Computed values

PET-MAD-S 1.6 (machine-learned potential) predicts that SnZr₄C₂Se (P6̄m2) has an elastic stiffness constant C44 of 93.48 GPa, a Hill-averaged Poisson ratio of 0.216, an isotropic aggregate V_P of 5.898 km s⁻¹, a polycrystalline transverse sound velocity of 3.550 km s⁻¹ and a Debye temperature (elastic) of 451.7 K.